Calculated properties

Task: estimate the r2SCAN+rVV10//rev-vdW-DF2 result for the formation of adsorbed atomic Al and adsorbed N(CH3)3 from Al(N(CH3)3)* on Ni(111) (remark: this method puts whole depositions too far uphill).
Answer: reaction energy with each species adsorbed separately 0.31 eV

Q: What does rev-vdW-DF2//r2SCAN+rVV10 give for the reaction [C2H3O2]* + Ti(NMe2)4 → NMe2* + [C2H3O2]Ti(NMe2)3 (Ti(NMe2)4 = tetrakis(dimethylamido)titanium) at a full inhibitor layer of acetic acid (bound by AcOH + OH* → C2H3O2* + H2O; 3.4 per nm²), less one molecule per cell, on a-SiO2 with an OH site density of 4.1 sites/nm² (slab cell with a surface area of 1.45 nm²) (remark: not checked against measurements; one patch of a glass that a learned potential made; the slab has a lower form)?
A: The energy change of reaction from isolated reactants to adsorbed products is -1.19 eV.

Q: What does rev-vdW-DF2 give for the reaction H2* → 2 H* on Si-terminated hexagonal MoSi2(10-11) (remark: not checked against measurements)?
A: The reaction energy with each species adsorbed separately is -0.83 eV.

Task: estimate the optB88-vdW//rev-vdW-DF2 result for SiCl2OCH3(ads) → SiClOCH3(ads) + Cl(ads) on Si-terminated NbSi2(10-12) (remark: not checked against measurements).
Answer: reaction energy with each species adsorbed separately -0.09 eV

Q: What does optB88-vdW//rev-vdW-DF2 give for SiCH3(a) → CH3(a) + Si(a) on the Co(0001) facet (remark: not checked against measurements)?
A: The reaction energy with each species adsorbed separately is 0.61 eV.

Q: What does optB88-vdW//r2SCAN+rVV10 give for the reaction O-H* + Ru(tmm)(CO)3 → O-Ru(CO)3(tmm·H)* (Ru(tmm)(CO)3 = tricarbonyl(trimethylenemethane)ruthenium) at a full inhibitor layer of butanethiol (bound by BuSH + OH* → C4H9S* + H2O; 3.0 per nm²), less one molecule per cell, on hydroxylated monoclinic ZrO2(-111), with 4.5 bridging OH per nm² (1.33 nm² cell) (remark: not checked against measurements; other bonds change too)?
A: The energy change of reaction from isolated reactants to adsorbed products is -0.40 eV.

Q: What does rev-vdW-DF2//r2SCAN+rVV10 give for the reaction RuCp2 → C10H9Ru* + H* (by C-H scission; RuCp2 = bis(cyclopentadienyl)ruthenium) on Pt (111), bare (slab cell with a surface area of 1.07 nm²) (remark: not checked against measurements; its electronic state is in doubt)?
A: The energy change of reaction from isolated reactants to adsorbed products is -1.43 eV.

Task: estimate the optB88-vdW//rev-vdW-DF2 result for the reaction Ru(tmm)(CO)3* + O* → Ru(tmm)(CO)2* + CO2* on Ru(10-15) (tmm: trimethylenemethane) (remark: this method puts whole depositions too far uphill).
Answer: reaction energy with each species adsorbed separately 0.05 eV